{"formula": "full-Heusler Co2FeSi", "case": "Ru-on-Co substitution, on 1 of 16 sublattice sites", "xc": "r²SCAN", "substitutional energy [eV]": 0.13}
{"formula": "AgAl7", "sg": "Fm-3m, cubic", "case": "Zn-on-Al substitution (next to 2 Ag and 10 Al), on 1 of 28 sublattice sites", "xc": "r2SCAN+D3(BJ)", "substitutional energy [eV]": 0.15}